Simulation summary

We ran r²SCAN on oxygen vacancy with incorporated hydrogen near the interface between amorphous HfO<sub>2</sub> and the amorphous In<sub>2</sub>O<sub>3</sub> beneath it (in the amorphous HfO<sub>2</sub>, 1.0 Å away from interface 1) (remark: one site in one model; a lower structure may be missing; the passivant doesn't stay bonded at the defect; a nearby site is lower; a lower state of another sort isn't counted; its depth differs with its charge; not checked against measurements) and found that its E<sub>b</sub>(H) referenced to H interstitial 5.4 Å inside a-HfO<sub>2</sub>, bound > 0, E<sub>F</sub> = E<sub>V</sub> of a-In<sub>2</sub>O<sub>3</sub> is 0.21 eV, its energy to release H to an interstitial site 5.4 Å into amorphous HfO<sub>2</sub>, Fermi level at mid-gap of amorphous In<sub>2</sub>O<sub>3</sub> is 0.21 eV and its hydrogen binding energy with respect to interstitial H 5.4 Å into amorphous HfO<sub>2</sub> (positive = bound), Fermi level at the conduction-band minimum of amorphous In<sub>2</sub>O<sub>3</sub> is 0.21 eV.
We ran r2SCAN+rVV10 on an O dangling bond (backed by three Hf) with added H near the interface of amorphous HfO2 on monolayer MoS2 (in the amorphous HfO<sub>2</sub>, 2.0 Å away from interface 1) (remark: one site in one model; a lower structure may be missing; not checked against measurements) and found that its binding energy (positive if bound) relative to interstitial H 5.4 Å into the amorphous HfO2 (Fermi level at mid-gap of monolayer MoS2) is 0.08 eV and its binding energy (positive if bound) relative to interstitial H 5.4 Å into the amorphous HfO2 (Fermi level at the CBM of monolayer MoS2) is 0.08 eV.